Calculated properties

harmonic phonons (r2SCAN, with PBEsol+U's Born charges) predicts that Li₃FeMoO₅ in P1, triclinic has a lowest phonon among the waves that double the cell (negative if imaginary) by r2SCAN of 75 cm⁻¹, a highest phonon at Γ without the LO shift by r2SCAN of 721 cm⁻¹, a zero-point energy by r2SCAN of 70.7 meV per atom, a top of the phonon spectrum by r2SCAN of 745 cm⁻¹ and a lowest optical phonon at Γ (negative if imaginary) by r2SCAN of 100 cm⁻¹.